Computed values

a single Ni adatom at an A step (with a square microfacet) of Co(0001) | r2SCAN+rVV10 (remark: this method missed its lab check on barriers) | upper-terrace surface diffusion activation energy, hop mechanism 0.087 eV | migration barrier along the step bottom, by hopping 0.409 eV | step-down diffusion barrier via the hopping mechanism, relative to the upper-edge site 0.702 eV | additional step-edge barrier for hopping down, taken as descent saddle energy minus terrace saddle energy 0.705 eV | push-out barrier for step descent, from the upper edge 0.169 eV | Ehrlich–Schwöbel barrier via atomic exchange (saddle-point energy at the step minus that on the terrace) 0.172 eV
isolated Pt adatom at the B-type step (triangular microfacet) on Cu(111) | DFT (PBEsol) (remark: the same calculation in r2SCAN+rVV10 missed its lab check on barriers; the adatom is metastable, as it's lower once it enters or rearranges the surface) | upper-terrace surface diffusion activation energy, hop mechanism 0.043 eV | migration barrier along the step bottom, by hopping 0.550 eV | step-down diffusion barrier via the hopping mechanism, relative to the upper-edge site 0.988 eV | additional step-edge barrier for hopping down, taken as descent saddle energy minus terrace saddle energy 0.811 eV | push-out barrier for step descent, from the upper edge 0.024 eV | Ehrlich–Schwöbel barrier via atomic exchange (saddle-point energy at the step minus that on the terrace) -0.153 eV
a single Os adatom at an A step (with a square microfacet) of Os(0001) | RPBE (remark: the same calculation in r2SCAN+rVV10 missed its lab check on barriers) | upper-terrace surface diffusion activation energy, hop mechanism 0.867 eV | migration barrier along the step bottom, by hopping 1.666 eV | push-out barrier for step descent, from the upper edge 1.000 eV | Ehrlich–Schwöbel barrier via atomic exchange (saddle-point energy at the step minus that on the terrace) -0.148 eV
Au adatom at a close-packed Mo(110) step | DFT (PBEsol) (remark: the same calculation in r2SCAN+rVV10 missed its lab check on barriers) | upper-terrace surface diffusion activation energy, hop mechanism 0.222 eV | migration barrier along the step bottom, by hopping 0.275 eV | step-down diffusion barrier via the hopping mechanism, relative to the upper-edge site 0.337 eV | additional step-edge barrier for hopping down, taken as descent saddle energy minus terrace saddle energy 0.140 eV
isolated Cu adatom at the B-type step (triangular microfacet) on Al(111) | DFT (PBEsol) (remark: the same calculation in r2SCAN+rVV10 missed its lab check on barriers) | upper-terrace surface diffusion activation energy, hop mechanism 0.028 eV | migration barrier along the step bottom, by hopping 0.454 eV | step-down diffusion barrier via the hopping mechanism, relative to the upper-edge site 0.382 eV | additional step-edge barrier for hopping down, taken as descent saddle energy minus terrace saddle energy 0.332 eV | push-out barrier for step descent, from the upper edge 0.007 eV | Ehrlich–Schwöbel barrier via atomic exchange (saddle-point energy at the step minus that on the terrace) -0.043 eV
a single Co adatom at an A step (with a square microfacet) of Ni(111) | RPBE (remark: the same calculation in r2SCAN+rVV10 missed its lab check on barriers) | upper-terrace surface diffusion activation energy, hop mechanism 0.095 eV | migration barrier along the step bottom, by hopping 0.460 eV | step-down diffusion barrier via the hopping mechanism, relative to the upper-edge site 0.555 eV | additional step-edge barrier for hopping down, taken as descent saddle energy minus terrace saddle energy 0.461 eV | push-out barrier for step descent, from the upper edge 0.320 eV | Ehrlich–Schwöbel barrier via atomic exchange (saddle-point energy at the step minus that on the terrace) 0.226 eV
one adsorbed Rh atom at an A-type step (square microfacet) of Rh(111) with an alternating Rh–Si step edge | DFT (PBEsol) (remark: the same calculation in r2SCAN+rVV10 missed its lab check on barriers; the adatom is metastable, as it's lower once it enters or rearranges the surface; the added element's arrangement is assumed) | upper-terrace surface diffusion activation energy, hop mechanism 0.164 eV | migration barrier along the step bottom, by hopping 0.888 eV | step-down diffusion barrier via the hopping mechanism, relative to the upper-edge site 0.679 eV | additional step-edge barrier for hopping down, taken as descent saddle energy minus terrace saddle energy -0.214 eV | push-out barrier for step descent, from the upper edge 0.092 eV | Ehrlich–Schwöbel barrier via atomic exchange (saddle-point energy at the step minus that on the terrace) -0.801 eV
a single Au adatom at a B step (with a triangular microfacet) of Au(111) | r2SCAN+rVV10 (remark: this method missed its lab check on barriers) | upper-terrace surface diffusion activation energy, hop mechanism 0.099 eV | migration barrier along the step bottom, by hopping 0.380 eV | step-down diffusion barrier via the hopping mechanism, relative to the upper-edge site 0.310 eV | additional step-edge barrier for hopping down, taken as descent saddle energy minus terrace saddle energy 0.051 eV | push-out barrier for step descent, from the upper edge 0.304 eV | Ehrlich–Schwöbel barrier via atomic exchange (saddle-point energy at the step minus that on the terrace) 0.045 eV
single Ru adatom at an Zn-decorated B step of Ru(0001) (triangular microfacet, Zn in every third edge site) | r2SCAN+rVV10 (remark: this method missed its lab check on barriers; the program warned about an electronic state; functionals disagree on its spin; the slab's magnetism may be an artefact; the added element's arrangement is assumed) | upper-terrace surface diffusion activation energy, hop mechanism 0.624 eV | migration barrier along the step bottom, by hopping 0.907 eV | step-down diffusion barrier via the hopping mechanism, relative to the upper-edge site 0.784 eV | additional step-edge barrier for hopping down, taken as descent saddle energy minus terrace saddle energy 0.426 eV | push-out barrier for step descent, from the upper edge 0.192 eV | Ehrlich–Schwöbel barrier via atomic exchange (saddle-point energy at the step minus that on the terrace) -0.167 eV
a single Ta adatom at a close-packed step of W(110) | RPBE (remark: the same calculation in r2SCAN+rVV10 missed its lab check on barriers) | upper-terrace surface diffusion activation energy, hop mechanism 0.740 eV | migration barrier along the step bottom, by hopping 0.752 eV | step-down diffusion barrier via the hopping mechanism, relative to the upper-edge site 1.961 eV | additional step-edge barrier for hopping down, taken as descent saddle energy minus terrace saddle energy 1.674 eV | push-out barrier for step descent, from the upper edge 1.330 eV | Ehrlich–Schwöbel barrier via atomic exchange (saddle-point energy at the step minus that on the terrace) 1.043 eV
one adsorbed Ir atom at an A-type step (square microfacet) of Ir(111) with an alternating Ir–Al step edge | RPBE (remark: the same calculation in r2SCAN+rVV10 missed its lab check on barriers; the adatom is metastable, as it's lower once it enters or rearranges the surface; the added element's arrangement is assumed) | upper-terrace surface diffusion activation energy, hop mechanism 0.357 eV | migration barrier along the step bottom, by hopping 1.245 eV | step-down diffusion barrier via the hopping mechanism, relative to the upper-edge site 0.875 eV | additional step-edge barrier for hopping down, taken as descent saddle energy minus terrace saddle energy -0.118 eV | push-out barrier for step descent, from the upper edge 0.259 eV | Ehrlich–Schwöbel barrier via atomic exchange (saddle-point energy at the step minus that on the terrace) -0.734 eV
single W atom adsorbed at an A-type, square-microfaceted step of Pt(111) | r2SCAN+rVV10 (remark: this method missed its lab check on barriers; the adatom is metastable, as it's lower once it enters or rearranges the surface; the program warned about an electronic state; the slab's magnetism may be an artefact) | upper-terrace surface diffusion activation energy, hop mechanism 0.206 eV | migration barrier along the step bottom, by hopping 1.123 eV | additional step-edge barrier for hopping down, taken as descent saddle energy minus terrace saddle energy 0.861 eV | Ehrlich–Schwöbel barrier via atomic exchange (saddle-point energy at the step minus that on the terrace) -0.344 eV
Cu adatom at a close-packed Ta(110) step | DFT (PBEsol) (remark: the same calculation in r2SCAN+rVV10 missed its lab check on barriers) | upper-terrace surface diffusion activation energy, hop mechanism 0.351 eV | migration barrier along the step bottom, by hopping 0.373 eV | step-down diffusion barrier via the hopping mechanism, relative to the upper-edge site 0.643 eV | additional step-edge barrier for hopping down, taken as descent saddle energy minus terrace saddle energy 0.456 eV | push-out barrier for step descent, from the upper edge 0.982 eV | Ehrlich–Schwöbel barrier via atomic exchange (saddle-point energy at the step minus that on the terrace) 0.796 eV
single Pd adatom at an A-type step on Pd(111) | DFT (PBEsol) (remark: the same calculation in r2SCAN+rVV10 missed its lab check on barriers) | upper-terrace surface diffusion activation energy, hop mechanism 0.130 eV | migration barrier along the step bottom, by hopping 0.520 eV | step-down diffusion barrier via the hopping mechanism, relative to the upper-edge site 0.670 eV | additional step-edge barrier for hopping down, taken as descent saddle energy minus terrace saddle energy 0.495 eV | push-out barrier for step descent, from the upper edge 0.467 eV | Ehrlich–Schwöbel barrier via atomic exchange (saddle-point energy at the step minus that on the terrace) 0.291 eV